First-principles data

Formula, Functional, Remark, Result
Pd_S point defect in suspended monolayer 2H-MoS2, rev-vdW-DF2, -, charge state with the lowest formation energy at midgap EF 0.00 e
O interstitial impurity inside a free-standing trigonal-prismatic (2H) MoTe2 monolayer, r2SCAN+rVV10, -, charge state with the lowest formation energy at midgap EF 0.00 e
intralayer Ti interstitial in free-standing monolayer InSe, dielectric-dependent range-separated hybrid r2SCAN, -, charge state with the lowest formation energy at midgap EF 1 e; most positive thermodynamically stable charge 2 e; most negative stable charge state -1 e
isolated antimony adatom on an unsupported 2H-WS2 monolayer, rev-vdW-DF2, -, charge state with the lowest formation energy at midgap EF 0.00 e
H adatom on free-standing monolayer h-BN, DFT-HSE06, -, charge state with the lowest formation energy at midgap EF 0.00 e; most positive thermodynamically stable charge 1 e; most negative stable charge state -1 e
an adatom of In on free-standing monolayer 2H-MoSe2, dielectric-dependent range-separated hybrid r2SCAN, -, charge state with the lowest formation energy at midgap EF 1 e; most positive thermodynamically stable charge 1 e; most negative stable charge state 0.00 e
free-standing 1T-SnS2 monolayer with S at the Sn site, r2SCAN+rVV10, a further charge may be stable, charge state with the lowest formation energy at midgap EF 0.00 e
Se interstitial impurity inside a free-standing trigonal-prismatic (2H) WSe2 monolayer, rev-vdW-DF2, -, charge state with the lowest formation energy at midgap EF 0.00 e
isolated titanium adatom on an unsupported 2H-WTe2 monolayer, r2SCAN+rVV10, -, charge state with the lowest formation energy at midgap EF 0.00 e
O on P's site in free-standing monolayer phosphorene, rev-vdW-DF2, -, charge state with the lowest formation energy at midgap EF 0.00 e
substitutional Mg on the Si site in freestanding MoSi2N4 monolayer, rev-vdW-DF2, -, charge state with the lowest formation energy at midgap EF -1 e
substitutional Sn on the Ga site in freestanding GaS monolayer, r2SCAN+rVV10, -, charge state with the lowest formation energy at midgap EF 1 e